First-principles data

| Formula | Symmetry | Theory | Remark | LaNb$_2$Ru$_3$–LaTa$_2$Ru$_3$ mixing energy (P4/mmm endmembers as reference) [meV/atom] |
|---|---|---|---|---|
| LaTaNbRu$_3$ | No. 139 | BEEF-vdW | doubtful: the cell and its end members may not have kept one structure | 0.400 |